We ran DFT-LDA on Pb<sub>2</sub>MnFeO<sub>6</sub> (space group No. 123) and found that its computed band gap is 0.00 eV.

When ordered Si<sub>0.5</sub>Ge<sub>0.5</sub> (space group No. 166) is calculated with rev-vdW-DF2, the shear modulus (Hill average) is 54.87 GPa, the Young's modulus (Hill average) is 131.7 GPa, the elastic constant C11 is 153.6 GPa, the elastic constant C12 is 37.59 GPa and the elastic constant C13 is 28.62 GPa.

We ran r²SCAN0 on MgSnO<sub>2</sub> (space group No. 11) (-1% [010] uniaxial strain) and found that its computed band gap is 3.45 eV.

We ran PBE+U on CoBi<sub>2</sub>O<sub>6</sub> (space group No. 1) and found that its magnetic moment is 0.18 μB per atom.

When HfZrTi2Si8 (space group C222) is calculated with GGA-PBE, the computed band gap is 0.00 eV.

When HfNbCN (space group R3m) is calculated with GGA-PBEsol, the lattice constant a is 3.164 Å, the lattice constant c is 15.57 Å, the density is 10.97 g/cm³, the mean distance to the nearest neighbour is 2.227 Å, the shortest distance from C to its first shell of neighbours is 2.207 Å and the longest distance from C to its first shell of neighbours is 2.239 Å.

We ran vdW-DF-cx on Mg2Cd3Hg3S8 (space group P222) and found that its hole mass (harmonic mean over directions) is 0.311 m_e.

We ran GGA-PBE on Sn3Ge5 (space group P3m1) (-1% uniaxial strain along [1-100]) and found that its computed band gap is 0.00 eV.

We ran MS2 on Mn2Sb2O5 (space group P-3m1) (remark: doubtful: the average over energy may be far from the value at the Fermi level itself, and can even change the other way) and found that its density of states within about 0.2 eV of the Fermi level is 0.092 states/eV per atom and its spin polarisation near the Fermi level is 79.14 %.

When ordered W<sub>0.25</sub>Mo<sub>0.75</sub>S<sub>2</sub> (space group No. 6) is calculated with PBE+D3(BJ), the density is 5.759 g/cm³, the mean distance to the nearest neighbour is 2.407 Å, the lattice constant a is 5.686 Å, the lattice constant b is 3.181 Å, the lattice constant c is 11.68 Å and the β of the conventional cell is 96.15 °.

When ordered AlP<sub>0.75</sub>As<sub>0.25</sub> (space group No. 160) is calculated with GFN1-xTB (tight binding) (remark: without LO-TO splitting), the highest zone-center phonon is 423 cm⁻¹.

When defect chalcopyrite zinc indium telluride is calculated with GGA-PBE, the volume is 35.7 Å³ per atom.

When ScGeBi<sub>3</sub>Se<sub>7</sub> (space group No. 156) (+1.8% [0001]/[11-20] shear strain) is calculated with r²SCAN+rVV10, the energy relative to the unstrained cell is 0.451 meV/atom and the shear stress is 0.302 GPa.

When Nb<sub>2</sub>TaCN<sub>2</sub> (space group No. 156) is calculated with GGA-PBEsol, the density of states within about 0.2 eV of the Fermi level is 0.398 states/eV per atom, the Drude plasma energy (mean over directions) is 3.867 eV, the Drude plasma energy (in the basal plane) is 4.488 eV, the Drude plasma energy (along c) is 2.140 eV, the resistivity times mean free path, ρλ (mean over directions) is 14.10 10⁻¹⁶ Ω m² and the resistivity times mean free path, ρλ (in the basal plane) is 10.89 10⁻¹⁶ Ω m².

When TiSi<sub>2</sub>O<sub>6</sub> (space group No. 21) (C222 ordering, 33% unlike pairs) is calculated with DFT-LDA, the formation energy is -3.15 eV per atom.

When V<sub>2</sub>AlO<sub>4</sub> (space group No. 141) (under biaxial strain of -0.5% in the (001) plane) is calculated with GGA-PBE, the magnetic moment is 0.00 μB per atom.